Simulation summary

| crystal | space group | system | theory | remark | result | experiment |
|---|---|---|---|---|---|---|
| B1 lead sulfide | - | +0.8% strain applied along the [001] axis | GLLB-SC | - | hole mass (harmonic mean over directions) 0.175 m_e | unstrained PbS (halite, Fm-3m): hole mass 0.1 m_e (density-of-states) |
| LiBiBr4 | - | nanosheet, -0.5% in-plane biaxial strain | DFT-LDA | doubtful | hole mass (harmonic mean over directions) 0.956 m_e | - |
| InBN2 | No. 156 | at the lattice parameters of GaBN2 | AM05 | - | hole mass (harmonic mean over directions) 0.666 m_e | - |
| moissanite-6H (silicon carbide) | - | ε_biax = +3% in the (0001) plane | GLLB-SC | - | hole mass (harmonic mean over directions) 0.515 m_e | SiC (6H, P63mc): hole mass 1 m_e (p-type, Hall measurements) |
| AgLaO2 | No. 166 | - | GGA-PBE | doubtful | hole mass (harmonic mean over directions) 0.961 m_e | - |
| LuBiAl2O6 | No. 146 | ε_biax = +1.2% in the (0001) plane | mBJ | - | hole mass (harmonic mean over directions) 1.708 m_e | - |
| MgTa2O6 (magnesium tantalate) | No. 113 | - | GGA-PBEsol | - | hole mass (harmonic mean over directions) 2.165 m_e; energy relative to the P42/mnm order 21.92 meV/atom | - |
| brookite titanium dioxide | No. 61 | -2% strain applied along the [001] axis | DFT-LDA | - | hole mass (harmonic mean over directions) 1.486 m_e | unstrained TiO2 (anatase, I41/amd): hole mass 0.8 m_e (298 K) |
| PbSbS2Br | No. 12 | -1% strain applied along the [100] axis | r2SCAN+rVV10 | doubtful | hole mass (harmonic mean over directions) 0.739 m_e | - |
| NaGe3P3 | Pmc21 | -2% biaxial strain in the (001) plane | GGA-PBE | doubtful | hole mass (harmonic mean over directions) 0.794 m_e | - |
| Tl2Y2S3O | No. 6 | +2% biaxial (001) strain at constant perpendicular cell length | GGA-PBEsol | - | hole mass (harmonic mean over directions) 0.422 m_e; energy relative to the unstrained cell 6.819 meV/atom; mean in-plane stress, positive in tension 2.355 GPa | - |
| Cu3NbSe2S2 | No. 35 | - | GLLB-SC | - | hole mass (harmonic mean over directions) 0.651 m_e | - |
| CdZnGa4O8 | F-43m | - | GGA-PBE | doubtful | hole mass (harmonic mean over directions) 2.071 m_e | - |
| AuGaGeSe4 | No. 82 | - | mBJ | doubtful | hole mass (harmonic mean over directions) 0.364 m_e | - |
| orthorhombic zinc silicon nitride | - | +1.5% strain applied along the [010] axis | PBE+D3(BJ) | - | hole mass (harmonic mean over directions) 1.157 m_e; energy relative to the unstrained cell 1.932 meV/atom; uniaxial stress, positive in tension 4.068 GPa | - |
| Ga4HfGeSi2O14 | No. 8 | - | GGA-PBEsol | doubtful | hole mass (harmonic mean over directions) 1.864 m_e | - |